Compound  Symmetry  Functional  Remark  Result
P21/m HfSe3(101) on P-1 Nb2Se9(001)  -  r2SCAN+rVV10 with HSE06 band edges  -  valence band offset E_v(HfSe3) − E_v(Nb2Se9) 0.519 eV; conduction band offset E_c(HfSe3) − E_c(Nb2Se9) -0.142 eV
cubic SrCl2(110)/trigonal SiO2(01-11) interface  -  r2SCAN+rVV10  -  smallest cross-interface atomic separation 2.09 Å
TiAl(101) bonded to HfO2(210) (polar orthorhombic hafnia type)  -  r2SCAN+rVV10 with HSE06 band edges  -  E_c − E_F at the interface 1.81 eV
trigonal AlPO4(0001)/α-AlAsO4(0001) interface  -  r2SCAN+rVV10  -  smallest cross-interface atomic separation 1.74 Å
Sr2Hf7O16  R-3  DD-r2SCANH with spin-orbit coupling  -  computed energy gap 7.11 eV
tetragonal CuAlSe2(101)/trigonal HfSe2(0001) interface  -  r2SCAN+rVV10  -  ideal work of separation (W_sep) 0.204 J/m2; smallest cross-interface atomic separation 3.48 Å; interface dipole potential step ΔV -0.0775 eV
rhombohedral YOF(0001)/cubic Si(111) interface  -  r2SCAN+rVV10  -  smallest cross-interface atomic separation 3.34 Å
junction between SrZrO3 and KTaO3, coherently strained to (001)-oriented KTaO3  -  a dielectric-dependent hybrid+SOC  this method failed a lab check: barrier for electrons  conduction band offset E_c(KTaO3) − E_c(SrZrO3) -1.91 eV
Si0.375Ge0.5625Sn0.0625/Si0.0625Ge0.90625Sn0.03125 on Ge(110)  -  HSE06+SOC  -  conduction band offset E_c(Si0.0625Ge0.90625Sn0.03125) − E_c(Si0.375Ge0.5625Sn0.0625) -0.00126 eV; valence band offset E_v(Si0.375Ge0.5625Sn0.0625) − E_v(Si0.0625Ge0.90625Sn0.03125) -0.186 eV; computed bandgap of Si0.375Ge0.5625Sn0.0625 0.859 eV; computed bandgap of Si0.0625Ge0.90625Sn0.03125 0.672 eV
Fm-3m Pt(100) on I41/amd YSi2(001), fit 2  -  r2SCAN+rVV10  -  ideal work of separation (W_sep) 5.23 J/m2; smallest cross-interface atomic separation 2.29 Å; work function difference (Pt minus YSi2) 1.30 eV
trigonal NiGeTeO6  P312, No. 149  r2SCAN+U  -  ρ_calc 6.18 g/cm^3; formation energy ΔE_cp relative to the most competing phases 19 meV/atom
hexagonal V2AlC(0001)/pyrite-type PdAs2(111) interface  -  r2SCAN+rVV10  -  ideal work of separation (W_sep) 3.80 J/m2; smallest cross-interface atomic separation 2.42 Å; work function difference (V2AlC minus PdAs2) 0.0817 eV
monoclinic MgV2O6(001) on a tetragonal GeO2(101) substrate  -  r2SCAN+rVV10 with HSE06 band edges  -  valence band offset E_v(MgV2O6) − E_v(GeO2) -1.35 eV; conduction band offset E_c(MgV2O6) − E_c(GeO2) -1.12 eV
Fm-3m ThN(100) on F-43m AlP(100)  -  r2SCAN+rVV10 with HSE06 band edges  this method failed a lab check: a barrier's change between two metals on one substrate  E_c − E_F at the interface 0.579 eV; E_F − E_v at the interface 1.69 eV
orthorhombic Al5Cu2Dy  Immm, No. 71  DFT (r2SCAN)  -  K_0 103 GPa
spinel MgSc2S4(110) covered by bcc Cr(110)  -  r2SCAN+rVV10 with HSE06 band edges  this method failed a lab check: a barrier's change between two metals on one substrate  E_c − E_F at the interface 0.184 eV; E_F − E_v at the interface 2.42 eV